Simulation summary

According to PET-MAD-S 1.6 (machine-learned potential), a neutral V_Sc center in scandium telluride (Sc2Te3) in Immm (Te-rich limit, 45-atom supercell) has a defect formation energy of 1.01 eV.